Computed values

Formula	System	Method	Remark	Result
bare RuAl(110)	surface Ru atom (bonded to H, 6 Al and 4 Ru; level with the adsorbate-free surface's top heavy atom; one of 2 alike) beside reacted SiH4 (split into SiH2 (on Ru) and 2 × H (on Ru)), coverage 1.00 per nm²	r2SCAN+rVV10	other products may be lower	d(Ru–H) 1.86 Å; minimum Ru–Al bond length 2.56 Å; longest Ru-Al bond distance 2.61 Å; d$_{min}$(Ru–Ru) 2.94 Å; longest Ru–Ru bond length 3.01 Å
clean (0001) surface of ruthenium	surface Ru atom (bonded to H and 9 Ru, and to C of the adsorbate; 0.1 Å above the adsorbate-free surface's top heavy atom) beside reacted Hf(MeCp)2Me(OMe) (split into C13H17HfO (on Ru) and CH3 (on Ru)), coverage 0.63 per nm²	r2SCAN+rVV10	other products may be lower	d(Ru–H) 1.92 Å; d$_{min}$(Ru–Ru) 2.62 Å; longest Ru–Ru bond length 2.75 Å; distance from surface Ru to the bonded C atom of the adsorbate 2.56 Å